First-principles data

unsupported (001) nanosheet comprising 6 cationic layers of m-ZrO2 (P21/c), (2×1) surface supercell, unpassivated, 2 Nd_Zr + 1 V_O per 54 Å², dopants in the central layers by r²SCAN on r²SCAN+rVV10 geometries (remark: not checked against measurements; the doped film is only metastable; includes a rearrangement of a face) -> solution energy (taking up hexagonal Nd2O3 and giving off monoclinic ZrO2) 0.326 eV per Nd, magnitude of the change on doping in the vacuum-level step 0.56 eV
substrate-free ultrathin film of anatase-type TiO2 (parent space group I41/amd, (101) orientation, 6 cation layers), (2×1) surface supercell, unpassivated, 2 Nd_Ti + 1 V_O per 39 Å², dopants in the central layers by r²SCAN on r²SCAN+rVV10 geometries (remark: not checked against measurements) -> solution energy (taking up hexagonal Nd2O3 and giving off rutile TiO2) 0.657 eV per Nd, magnitude of the change on doping in the vacuum-level step 0.47 eV